manganese iron indium oxide (MnFeIn4O8) (F-43m, #216), under biaxial strain of +1% in the (001) plane by PBEsol (remark: not the ground state) => largest spin moment on one atom 4.392 μB, energy relative to the unstrained cell 1.307 meV/atom, mean in-plane stress, positive in tension 1.730 GPa